Computed values

monoclinic Ti7C2N5 (C2/m), C2/m-type order, 52% pairs of dissimilar atoms by PBEsol => E_form -1.65 eV/atom
Ga4AlIn3As8 (R3m) by MACE-MPA-0 (machine-learned potential) => E_form -0.30 eV/atom
TaVMoO8 (Cm) by rSCAN (remark: doubtful: it includes the strain energy of another functional's geometry) => E_form -2.54 eV/atom
orthorhombic Pt4AuCuSn2 (Amm2) by PET-OMat-S (machine-learned potential) => E_form -0.25 eV/atom
ZrWO5 (I4mm) by RPBE (remark: doubtful: it includes the strain energy of another functional's geometry) => E_form -2.42 eV/atom
CuPt-ordered GaP0.5As0.5 (R3m) by PBE+D3(BJ) => E_form -0.37 eV/atom
zinc-blende ZnS by PET-MAD-S 1.6 (machine-learned potential) => E_form -1.02 eV/atom [expt.: formation enthalpy = -205 kJ/mol (zincblende, 298 K)]
trigonal TaMoS2Se2 (P3m1) by PET-OMAD-S (machine-learned potential) (remark: doubtful: it includes the strain energy of another functional's geometry) => E_form -0.88 eV/atom
orthorhombic MoSeTe (Pmn21) by PBE => E_form -0.20 eV/atom
orthorhombic WPtS2Se2 (Imm2) by r2SCAN (remark: doubtful: it includes the strain energy of another functional's geometry) => E_form -0.39 eV/atom
cubic CoRu3Si8 (Pm-3m) by PBEsol => E_form -0.38 eV/atom
monoclinic NaYC2O6 (C2) by PBE => E_form -2.15 eV/atom
monoclinic TaIrS4 (P2/m) by LDA (remark: doubtful: it includes the strain energy of another functional's geometry) => E_form -0.81 eV/atom
orthorhombic ordered Cu3Sn0.5Si0.5 (Pmm2) by PET-OMAD-S (machine-learned potential) => E_form -0.05 eV/atom
rhombohedral AlGaSe3 (R32) by LDA => E_form -0.68 eV/atom
hexagonal AlCo6P4 (P-6m2) by LDA (remark: doubtful: it includes the strain energy of another functional's geometry) => E_form -0.70 eV/atom